Computed values

monoclinic MnBO3 (space group No. 15) | Meep, on r2SCAN with the gap of HSE06 | wire-grid polarizer extinction ratio at 193 nm 26.9 dB | TM transmittance of the wire-grid polarizer at 193 nm 32 %
Sr3Ga3TaSi2O14 (space group P321) | Meep, on r2SCAN with the gap of HSE06 | wire-grid polarizer extinction ratio at 193 nm 6.4 dB | TM transmittance of the wire-grid polarizer at 193 nm 67 %
hexagonal LaPd2Ga3 (space group No. 191) | Meep, on r2SCAN | wire-grid polarizer extinction ratio at 193 nm 18.7 dB | TM transmittance of the wire-grid polarizer at 193 nm 30 %
orthorhombic InS (space group Pnnm) | Meep, on r2SCAN+U+rVV10 with the gap of HSE06 | wire-grid polarizer extinction ratio at 193 nm 24.0 dB | TM transmittance of the wire-grid polarizer at 193 nm 29 %